Ga7N2P5 in I-4m2, tetragonal
functional: r²SCAN
formation energy per atom: -0.39 eV/atom

Ca3CdO in Pm-3m, cubic
functional: HSE06
formation energy per atom: -1.28 eV/atom

Co5Ge3 in Cmmm
functional: PET-OMat-S (machine-learned potential)
formation energy per atom: -0.13 eV/atom

MgGa2Te4 in I422, tetragonal
functional: PBEsol
formation energy per atom: -0.31 eV/atom

Tl2VI5Br in I4mm, tetragonal
functional: r²SCAN
formation energy per atom: -0.82 eV/atom

Na4CsH5 in R-3m, rhombohedral
functional: PET-MAD-S 1.6 (machine-learned potential)
formation energy per atom: -0.20 eV/atom

WMo2S2Se2Te2 in P3m1, trigonal, P3m1 order with 8% unlike pairs
functional: rVV10
formation energy per atom: -0.49 eV/atom

PtPd4Cu3 in Pmmm, orthorhombic
functional: r2SCAN+SOC
remark: doubtful: it includes the strain energy of another functional's geometry
formation energy per atom: -0.09 eV/atom